AuSbTe (C2/c, monoclinic) by r²SCAN+rVV10 => magnetic moment per atom 0.00 μB per atom